DFT results

compound & symmetry & system & method & result & experiment \\
\hline
CO$_2$Th$_2$ & P$\bar{3}$m1 & - & r²SCAN & total magnetic moment per atom 0.00 μB per atom & - \\
CaPd2In & Fm-3m & - & r²SCAN & formation enthalpy -0.69 eV/atom & - \\
NaAlSb4 & Pnma & temperature: 300 & derived from AMSET without the carriers' screening of phonons (r2SCAN's bands fitted to HSE06's, with spin-orbit coupling), and from the phonons' Boltzmann equation (r2SCAN+rVV10) & n-type zT_max at 600 K with κ$_{lat}$ extrapolated from 300 K 1.28 & - \\
Hg3Te2I2 & C2 & - & r2SCAN+rVV10 & theoretical electronic band gap 1.23 eV & Hg3Te2I2 (C2/c): band gap = 1.93 eV (direct) \\
Al$_4$Ge$_6$La$_4$O$_{13}$Si$_{12}$ & Immm & - & r2SCAN with the gap of HSE06, with independent particles & k (film, λ = 365 nm) 1.03; n$_{film}$(365 nm) 4.16 & - \\
C$_3$ScTa$_2$ & Immm & - & r²SCAN & principal plasma energy ratio ħω_p,mid/ħω_p,max 1; flat-surface absorptance averaged over the solar spectrum 50 %; visible light transmittance of a film 10 nm thick 42 %; Q$_{LSP}$ (−ε′/ε″) at 633 nm 0.00; R at 633 nm 30 %; difference in %R between polarizations (λ = 633 nm) 4 points & - \\
BeSe$_4$Zn$_3$ & P$\bar{4}$m2 & - & r²SCAN & modulus of rigidity (G) 34 GPa; tensile modulus 89 GPa & - \\
Ba2BiCdO6 & R-3 & - & r2SCAN+rVV10 & atomic volume 15.2 Å^3/atom & - \\
ordered Cs$_{0.5}$K$_{0.5}$I & P4/mmm & - & r²SCAN & total magnetic moment per atom 0.00 μB per atom & - \\
ordered Hg$_{0.25}$Cd$_{0.5}$Zn$_{0.25}$Sb & Pc & - & r²SCAN & theoretical electronic band gap 0.10 eV & - \\
LiBeP & P63mc & - & HSE06 & formation enthalpy -0.62 eV/atom & - \\
BiSb & Pmma & - & r2SCAN+rVV10 & total magnetic moment per atom 0.00 μB per atom & - \\
In$_2$KSe$_3$TeTl & P2$_1$ & temperature: 600, bands: hse06, carriers: electrons, doping: 19 & derived from AMSET without the carriers' screening of phonons (r2SCAN's bands fitted to HSE06's, with spin-orbit coupling), and from the phonons' Boltzmann equation (r2SCAN+rVV10) & n-type zT_max at 600 K with κ$_{lat}$ extrapolated from 300 K 1.18 & - \\
BiMg$_3$N & Pm$\bar{3}$m & temperature: 300 & r2SCAN+rVV10 & c-axis lattice thermal conductivity at room temperature from the Boltzmann transport equation with r2SCAN 6.98 W/(m·K) & - \\
BiSnTe & P4/nmm & - & r2SCAN, intrinsic part, bands filled at 300 K & spin Hall conductivity (r2SCAN) -56 ħ/e S/cm; unconventional spin Hall conductivity (r²SCAN, spin polarisation along the spin flow) 58 ħ/e S/cm & - \\
FeO$_4$Sb & Cmmm & - & r2SCAN+U & modulus of rigidity (G) 103 GPa; tensile modulus 265 GPa & - \\